Within rev-vdW-DF2, the band of the rock of CH3 bonded to Si (the highest in wavenumber of 3 such; 3 modes per cell) at the reacting site before the step O-SiMe3* + AlMe3 → O-AlMe2* + SiMe4 (earlier: SiMe3(NMe2) binds at O-H and loses NMe2 as HNMe2) on α-cristobalite SiO2(101) with 4.9 single silanols per nm² (1.6 nm² cell) (remark: such values missed their lab check in r2SCAN+rVV10) is found to have a harmonic wavenumber (intensity-weighted mean) of 839 cm-1.